MgAg$_9$Ga$_2$ (space group P4/mmm, tetragonal)
functional: r²SCAN
electronic density of states at the Fermi level N(E$_F$): 0.28 per eV per atom

W$_5$Mn (space group Cmmm, orthorhombic)
functional: r²SCAN
electronic density of states at the Fermi level N(E$_F$): 0.55 per eV per atom